DFT results

compound & symmetry & theory & remark & highest phonon wavenumber at q = 0 (without LO–TO splitting) [cm-1] \\
\hline
Sc2SnTe & R3m & PET-MAD-S 1.6 (machine-learned potential) & without LO-TO splitting & 223 \\